{"formula": "monoclinic ZrO2", "sg": "P21/c", "case": "Hg on Zr's site, charge -1, spin 1/2, about C1 symmetry, nucleus: O with 2 Zr at 2.01 to 2.10 Å and 1 Hg at 2.12 Å, 2.69 Å from the atom with the most spin", "xc": "DD-PBE0 on HSE06 geometries", "remark": "this charge is never the stable one", "isotropic ¹⁷O hyperfine coupling a [MHz]": -49.0, "axial ¹⁷O hyperfine coupling b (A∥ = a + 2b) [MHz]": -32.5, "quadrupole coupling eQVzz/h of ¹⁷O [MHz]": -5.54, "net spin on the atom (in its Voronoi cell) [electrons]": 0.192}
{"formula": "monoclinic hafnium oxide", "sg": "P2_1/c", "case": "lutetium–tin complex (Lu(Hf)–Sn(Hf)), charge +1, spin 1, about C1 symmetry, nucleus: O with 2 Hf at 2.12 to 2.21 Å and 1 Lu at 2.23 Å, with the most spin", "xc": "DD-PBE0 on HSE06 geometries", "isotropic ¹⁷O hyperfine coupling a [MHz]": -20.7, "axial ¹⁷O hyperfine coupling b (A∥ = a + 2b) [MHz]": -57.8, "quadrupole coupling eQVzz/h of ¹⁷O [MHz]": -13.7, "net spin on the atom (in its Voronoi cell) [electrons]": 0.771}
{"formula": "HfZrO4 (HZO)", "sg": "Pc", "case": "carbon–magnesium complex (C(O)–Mg(Hf)), polar orthorhombic phase, Hf and Zr in alternate (001) planes, charge +1, spin 1/2, on the O site with 2 Hf and 1 Zr at a mean 2.11 Å, about C1 symmetry, nucleus: O with 1 C at 1.38 Å, 1 Mg at 2.12 Å, 1 Zr at 2.31 Å and 1 Hf at 2.67 Å, 1.38 Å from the atom with the most spin", "xc": "DD-PBE0 on HSE06 geometries", "remark": "this charge is never the stable one", "isotropic ¹⁷O hyperfine coupling a [MHz]": -16.1, "axial ¹⁷O hyperfine coupling b (A∥ = a + 2b) [MHz]": -19.7, "quadrupole coupling eQVzz/h of ¹⁷O [MHz]": -7.38, "net spin on the atom (in its Voronoi cell) [electrons]": 0.111}
{"formula": "quartz (silica)", "sg": "P3_221", "case": "germanium–potassium complex (Ge(Si)–K(i)), charge 0, spin 1/2, about C1 symmetry, nucleus: O with 1 Si at 1.60 Å, 1 Ge at 1.83 Å and 1 K at 2.88 Å, 1.83 Å from the atom with the most spin", "xc": "PBEsol on HSE06 geometries", "remark": "this charge is never the stable one", "isotropic ¹⁷O hyperfine coupling a [MHz]": -23.7, "axial ¹⁷O hyperfine coupling b (A∥ = a + 2b) [MHz]": -4.36, "quadrupole coupling eQVzz/h of ¹⁷O [MHz]": -5.49, "net spin on the atom (in its Voronoi cell) [electrons]": 0.027}